r2SCAN-D4//ωB97X-D3(BJ) gives the gas-phase dissociative ionization e⁻ + CoF(CO) → Co(CO) + F⁺ + 2 e⁻ (remark: not checked against measurements) a thermochemical threshold at 0 K of 23.10 eV.
ωB97M-V//ωB97X-D3(BJ) predicts that the gas-phase dissociative ionization e⁻ + PtHMe3 → PtMe3⁺ + H + 2 e⁻ (remark: not checked against measurements) has a thermochemical threshold at 0 K of 8.90 eV.
PBE0-D3(BJ)//ωB97X-D3(BJ) gives gas-phase negative ion formation via e⁻ + ScCl$_3$(AsH$_3$) → ScCl$_2$(AsH$_3$)⁻ + Cl (remark: not checked against measurements; a ground state's spin is unsure) a thermochemical threshold at 0 K of 4.27 eV.
CCSD(T)//ωB97X-D3(BJ) gives the ionizing electron–Rh(SiH$_3$)(CO) collision yielding a rearranged Rh(SiH$_3$) cation, neutral CO and 2 free electrons in the gas phase (remark: not checked against measurements; some of this molecule's thresholds have a large triples correction) a thermochemical threshold at 0 K of 9.51 eV.
r2SCAN-D4//ωB97X-D3(BJ) gives the polar dissociation of an isolated SnF$_4$(PH$_3$) molecule to SnF$_4$⁻ and PH$_3$⁺ by electron impact (remark: not checked against measurements) a thermochemical threshold at 0 K of 7.76 eV.
PBE0-D3(BJ)//ωB97X-D3(BJ) predicts that the reaction GeF$_3$(OH)(g) + e⁻ → GeF$_2$(OH)⁺(g) + F(g) + 2e⁻ (remark: not checked against measurements) has a thermochemical threshold at 0 K of 14.41 eV.
r2SCAN-D4//ωB97X-D3(BJ) predicts that the gas-phase ion-pair formation e⁻ + PH(OMe) → PH⁻ + OCH3⁺ (rearranged) + e⁻ (remark: not checked against measurements) has a thermochemical threshold at 0 K of 9.61 eV.
r2SCAN-D4//ωB97X-D3(BJ) predicts that the gas-phase dissociative electron attachment e⁻ + TeHEt → TeEt + H⁻ (remark: not checked against measurements) has a thermochemical threshold at 0 K of 1.99 eV.
ωB97M-V//ωB97X-D3(BJ) predicts that the polar dissociation of an isolated FeCl$_2$(CO)$_4$ molecule to FeCl$_2$(CO)$_3$⁻ and CO⁺ by electron impact (remark: not checked against measurements) has a thermochemical threshold at 0 K of 12.28 eV.
PBE0-D3(BJ)//ωB97X-D3(BJ) gives the ionizing electron–Mo(C$_6$H$_6$)(CO) collision producing Mo(C$_6$H$_6$) + CO⁺ + 2e in the gas phase (remark: not checked against measurements) a thermochemical threshold at 0 K of 16.16 eV.
r2SCAN-D4//ωB97X-D3(BJ) predicts that the gas-phase dissociative ionization e⁻ + SiMeCl2 → SiCl2⁺ + CH3 + 2 e⁻ (remark: not checked against measurements) has a thermochemical threshold at 0 K of 11.46 eV.
r2SCAN-D4//ωB97X-D3(BJ) gives dissociative electron capture by Sn(SH)$_3$ in the gas phase giving Sn(SH)$_2$ + SH⁻ (remark: not checked against measurements) a thermochemical threshold at 0 K of -0.85 eV.
ωB97M-V//ωB97X-D3(BJ) predicts that the gas-phase ion-pair formation e⁻ + NbEtCl4 → NbCl4⁻ + C2H5⁺ + e⁻ (remark: not checked against measurements; far from the other functionals) has a thermochemical threshold at 0 K of 6.77 eV.
r2SCAN-D4//ωB97X-D3(BJ) gives the gas-phase ion-pair formation e⁻ + ZnEt(OH) → Zn(OH)⁻ + C2H5⁺ + e⁻ (remark: not checked against measurements) a thermochemical threshold at 0 K of 9.57 eV.
CCSD(T)//ωB97X-D3(BJ) gives the gas-phase dissociative ionization e⁻ + AgCl(CNMe) → AgCl + CNMe⁺ + 2 e⁻ (CNMe: methyl isocyanide) (remark: not checked against measurements) a thermochemical threshold at 0 K of 12.97 eV.
CCSD(T)//ωB97X-D3(BJ) gives the NHI + H⁻ channel of DEA to gaseous NH$_2$I (remark: not checked against measurements) a thermochemical threshold at 0 K of 3.29 eV.
r2SCAN-D4//ωB97X-D3(BJ) predicts that the gas-phase ion-pair formation e⁻ + Ta(NtBu)H → Ta(NtBu)⁺ + H⁻ + e⁻ (remark: not checked against measurements; a ground state's spin is unsure; lacks the spin-orbit correction) has a thermochemical threshold at 0 K of 8.78 eV.
CCSD(T)//ωB97X-D3(BJ) gives the gas-phase electron-impact dissociative ionization TaO(NH$_2$)$_2$ + e⁻ → O⁺ + Ta(NH$_2$)$_2$ + 2e⁻ (remark: not checked against measurements) a thermochemical threshold at 0 K of 21.76 eV.
r2SCAN-D4//ωB97X-D3(BJ) predicts that the SiH + Br⁻ channel of DEA to gaseous SiHBr (remark: not checked against measurements) has a thermochemical threshold at 0 K of 0.45 eV.
B2GP-PLYP-D3(BJ)//ωB97X-D3(BJ) gives the gas-phase dissociative electron attachment e⁻ + RuCpH(CO) → RuCpH⁻ + CO (remark: not checked against measurements; a ground state's spin is unsure; spin-contaminated) a thermochemical threshold at 0 K of 1.85 eV.
ωB97M-V//ωB97X-D3(BJ) gives the ionizing electron–Ge(OH)$_3$ collision producing Ge(OH)$_2$ + OH⁺ + 2e in the gas phase (remark: not checked against measurements) a thermochemical threshold at 0 K of 14.97 eV.
CCSD(T)//ωB97X-D3(BJ) gives the gas-phase dissociative electron attachment e⁻ + GeH(NMe2) → Ge(NMe2) + H⁻ (remark: not checked against measurements) a thermochemical threshold at 0 K of 2.25 eV.
PBE0-D3(BJ)//ωB97X-D3(BJ) predicts that the ionizing electron–Ta(SH)$_4$ collision producing Ta(SH)$_3$ + SH⁺ + 2e in the gas phase (remark: not checked against measurements; a ground state's spin is unsure) has a thermochemical threshold at 0 K of 14.20 eV.
PBE0-D3(BJ)//ωB97X-D3(BJ) predicts that gas-phase negative ion formation via e⁻ + SnH$_3$(NiPr$_2$) → SnH$_2$(NiPr$_2$)⁻ + H (remark: not checked against measurements) has a thermochemical threshold at 0 K of 1.08 eV.
PBE0-D3(BJ)//ωB97X-D3(BJ) gives the ionizing electron–MgCl(SH) collision producing MgCl + SH⁺ + 2e in the gas phase (remark: not checked against measurements) a thermochemical threshold at 0 K of 13.77 eV.
r2SCAN-D4//ωB97X-D3(BJ) predicts that the gas-phase dissociative electron attachment e⁻ + RuCp(allyl)(CO) → Ru(allyl)(CO) + Cp⁻ (remark: not checked against measurements) has a thermochemical threshold at 0 K of 2.47 eV.
B2GP-PLYP-D3(BJ)//ωB97X-D3(BJ) predicts that gas-phase negative ion formation via e⁻ + W(O)H → WO⁻ + H (remark: not checked against measurements) has a thermochemical threshold at 0 K of 1.75 eV.
r2SCAN-D4//ωB97X-D3(BJ) gives the gas-phase dissociative ionization e⁻ + GaMe2(OH) → GaMe2⁺ + OH + 2 e⁻ (remark: not checked against measurements) a thermochemical threshold at 0 K of 10.54 eV.
r2SCAN-D4//ωB97X-D3(BJ) gives the formation of the CrO⁺/F⁻ ion pair in electron collisions with free CrOF molecules (remark: not checked against measurements) a thermochemical threshold at 0 K of 10.81 eV.
r2SCAN-D4//ωB97X-D3(BJ) predicts that the gas-phase dissociative electron attachment e⁻ + Zr(vinyl)(OMe)3 → Zr(OMe)3⁻ + C2H3 (remark: not checked against measurements) has a thermochemical threshold at 0 K of 3.01 eV.
B2GP-PLYP-D3(BJ)//ωB97X-D3(BJ) gives the gas-phase dissociative electron attachment e⁻ + SiHFClBr → SiHFCl + Br⁻ (remark: not checked against measurements) a thermochemical threshold at 0 K of 0.81 eV.
CCSD(T)//ωB97X-D3(BJ) predicts that the CO⁺ + Mo(CO)(PH3) + 2e⁻ fragmentation channel of gas-phase Mo(CO)2(PH3) under electron impact (remark: not checked against measurements; some of this molecule's thresholds have a large triples correction; a ground state's spin is unsure) has a thermochemical threshold at 0 K of 16.55 eV.